Calculations on the reaction GeH3CH3(g) → GeH2CH3* + H* (dissociative adsorption) at the two atoms of one dimer (bare Si and bare Si) on 2×1-reconstructed clean Si(001) (2.36 nm² supercell) with rev-vdW-DF2//r2SCAN+rVV10 (remark: r2SCAN+rVV10 missed its lab check on barriers) yield an activation energy from the adsorbed state of 0.34 eV, an E_TS relative to separated reactants of -0.24 eV and an activation energy for the back reaction of 2.03 eV.
With ωB97M-V//r2SCAN+rVV10, we obtain for the reaction CHO2* + H* → H2 + CO2* at a full inhibitor layer of HCOOH (bound by HCOOH + NH2* → CHO2* + NH3; 4.3 per nm²) on a-Si3N4 with 4.3 NH2/nm² and 4.3 NH/nm² (surface cell area 1.16 nm²) (remark: r2SCAN+rVV10 missed its lab check on layers' densities and losses; its edge-sharing tetrahedra may be unusually reactive; one patch of a glass that a learned potential made; the slab has a lower form) an energy barrier of 3.90 eV and a ΔE_rxn to the separated products of 2.10 eV.